DFT results

formula	case	functional	remark	final-state (FS) bond length of the new Si–N bond [Å]
amorphous Si3N4 with 4.3 NH2 and 4.3 NH per nm²	reaction N-H* + SiMe(NMe2)3 → N-SiMe(NMe2)2* + HNMe2 (SiMe(NMe2)3 = tris(dimethylamino)(methyl)silane), 1.16 nm² cell	r2SCAN+rVV10	its edge-sharing tetrahedra may be unusually reactive; one patch of a glass that a learned potential made; the slab has a lower form	1.73